| Formula | System | Method | Remark | Result |
|---|---|---|---|---|
| a-HfO2 with an OH site density of 6.7 sites/nm² | reaction [C6H5FN]* + HfCl4 → Cl* + [C6H5FN]HfCl3 at a full inhibitor layer of FC6H4NH2 (bound by FC6H4NH2 + OH* → C6H5NF* + H2O; 3.3 per nm²), less one molecule per cell,, 1.19 nm² cell, gas at 10 Pa | transition-state theory on optB88-vdW//r2SCAN+rVV10 | not checked against measurements; from a constrained structure, not a true saddle; in the adsorbed product the ligand only bridges to the surface; one patch of a glass that a learned potential made; with estimated vibrations | log10 of the net rate per site in s⁻¹, ignoring competing reactions (150 °C) -11.0; log10 of the net rate per site in s⁻¹, ignoring competing reactions (250 °C) -5.2; log10 of the net rate per site in s⁻¹, ignoring competing reactions (350 °C) -1.2 |
| bare TiN(100) | reaction LaCp3 → La(C5H5)2* + C5H5* (LaCp3 = tris(cyclopentadienyl)lanthanum), 1.16 nm² cell | r2SCAN+rVV10 | not checked against measurements; the path was followed in a higher electronic state | reaction energy (from the separated reactants to the adsorbed products) -1.05 eV |
| a-SiO2 with an OH site density of 4.1 sites/nm² | reaction [C8H18O3P]* + Mo(CO)6 → [C8H18O3P]Mo(CO)5* + CO at a full inhibitor layer of octylphosphonic acid (bound by OctPO3H2 + OH* → PC8H18O3* + H2O; 4.1 per nm²), less one molecule per cell,, 1.45 nm² cell | HSE06-D3(BJ)//r2SCAN+rVV10 | not checked against measurements; an unconfirmed saddle; one patch of a glass that a learned potential made; the reference layer relaxed to a lower form; the slab has a lower form | transition-state energy (relative to the separated reactants) 1.56 eV; activation barrier (from the adsorbed state) 2.07 eV |